Simulation summary

| Compound | System | Functional | Remark | E(TS) − E(adsorbed reactants) [eV] | ΔETS (vs. separated reactants) [eV] | Activation barrier for the reverse reaction, starting from the adsorbed products [eV] |
|---|---|---|---|---|---|---|
| (101) face of α-cristobalite (SiO2) bearing 4.9 single silanols (≡Si–OH) per square nanometre | reaction O-H* + Pd(acac)2 → O-Pd(acac)* + Hacac (first ligand exchange), 1.63 nm² cell | rev-vdW-DF2//r²SCAN+rVV10 | r2SCAN+rVV10 missed its lab check on barriers | 1.12 | -0.24 | 0.40 |